Computed values

orthorhombic Au3Ba2 (Cmcm, no. 63) by GGA-PBEsol => calculated band gap 0.00 eV
orthorhombic Pd3Ni2CoFe4Mn2 (Pmm2, no. 25) by PBEsol+DMFT => calculated band gap 0.00 eV
(11-20) trigonal SrNa2O2 surface (P-3m1, no. 164), slab thickness = 11.2 Å by HISS+SOC => calculated band gap 3.62 eV
In2AlGa2P4As (Cm) by GGA-PBEsol => calculated band gap 1.03 eV